{"compound": "In3Al4As7", "space_group": "R3m", "method": "SOGGA11", "heat of formation [eV per atom]": -0.40}
{"compound": "Cs2RbTlCl4", "space_group": "I4/mmm", "method": "PET-OMat-S+D3(BJ) (machine-learned potential)", "heat of formation [eV per atom]": -1.95}
{"compound": "CaIrCu", "space_group": "Imma", "method": "r²SCAN", "heat of formation [eV per atom]": -0.37}
{"compound": "Y3TiN4", "space_group": "Cmmm", "method": "PET-OMat-S (machine-learned potential)", "heat of formation [eV per atom]": -1.68}
{"compound": "ordered Sn0.8Ge0.2Se", "space_group": "R-3m", "method": "GAM", "heat of formation [eV per atom]": -0.26}
{"compound": "La3AuZn2", "space_group": "P4/mmm", "method": "vdW-DF2", "heat of formation [eV per atom]": -0.60}
{"compound": "Na2YScS4", "space_group": "P2/m", "method": "MACE-MPA-0 (machine-learned potential)", "heat of formation [eV per atom]": -1.80}
{"compound": "RbInPH", "space_group": "P6_3mc", "method": "PET-OMAD-S+D3(BJ) (machine-learned potential)", "heat of formation [eV per atom]": -0.32}
{"compound": "Cu2HgSnSe3Te", "space_group": "Cm", "method": "HSE", "heat of formation [eV per atom]": -0.35}
{"compound": "Na2Ag2Br3I", "space_group": "P4/mmm", "method": "PET-OMAD-S (machine-learned potential)", "heat of formation [eV per atom]": -0.93}
{"compound": "Zr2CN", "space_group": "Pmma", "method": "HSE", "remark": "doubtful: it includes the strain energy of another functional's geometry", "heat of formation [eV per atom]": -1.30}
{"compound": "Hf2Nb2N3", "space_group": "I4/mmm", "method": "r2SCAN+rVV10", "remark": "doubtful: it includes the strain energy of another functional's geometry", "heat of formation [eV per atom]": -1.55}